First-principles data

* Sr2Ca4La (P3m1, trigonal): DFT-r2SCAN bulk modulus B_0 17 GPa
* α-SnS (Pnma): r2SCAN+rVV10 Sn-site V_zz -12.1 ×10²¹ V/m², η of the EFG at Sn 0.32, S-site V_zz -3.78 ×10²¹ V/m², η of the EFG at S 0.23, S NQCC (absolute value) 6.34 MHz, highest zero-field quadrupole resonance frequency of the S nuclei 3.19 MHz